Computed values

One impact of a neutral 15 eV He atom on bare W(100) (incident along the normal, on a line that passes 1.18 Å from W at the top and 1.79 Å from W at the top, slab at 0 K) was studied in r2SCAN molecular dynamics (remark: not checked against measurements; one trajectory, not a mean), where its kinetic energy retained by the reflected helium equals 13.61 eV, its energy ratio E1/E0 of the scattered He projectile equals 90.7 %, its θf (scattered He, from normal) equals 26 degrees and its angle between the incoming and outgoing velocity vectors of the reflected helium equals 154 degrees.